The reaction HfCp2Cl2 → Hf(C5H5)2Cl* + Cl* (HfCp2Cl2 = dichlorobis(cyclopentadienyl)hafnium) at a full inhibitor layer of aniline (bound by aniline → C6H6N* + ½ H2; 1.9 per nm²), less one molecule per cell, on clean Ru(0001) (A = 1.57 nm² per cell) was studied in rev-vdW-DF2//r2SCAN+rVV10 (remark: not checked against measurements), where its adsorbed-product state energy with respect to the isolated reactants equals -1.63 eV.